DFT results

[RS-DDH] Li4AgAu3Se4 (C2/m): calculated lowest direct bandgap = 2.847 eV
[DFT-PBEsol] CsGaSbH (P3m1, no. 156): calculated lowest direct bandgap = 0.659 eV
[DD-r²SCANH] LiTiRhPb (F-43m, no. 216): calculated lowest direct bandgap = 1.758 eV
[hybrid DFT (HSE06)] AgCdGaSe3 (Cm): calculated lowest direct bandgap = 0.852 eV
[hybrid DFT (HSE06)] AlGaTe5 (I-4, no. 82): calculated lowest direct bandgap = 2.062 eV
[GW (G0W0@PBEsol)] cubic VFeSb, +0.5% uniaxial strain along [001]: calculated lowest direct bandgap = 0.949 eV
[M06-SX] Cd2HgZnSe3S (Pmm2, no. 25), -1.2% biaxial strain in the (001) plane: calculated lowest direct bandgap = 1.272 eV
[LC-ωPBE] BaSrBeAs2 (Cmc21): calculated lowest direct bandgap = 5.461 eV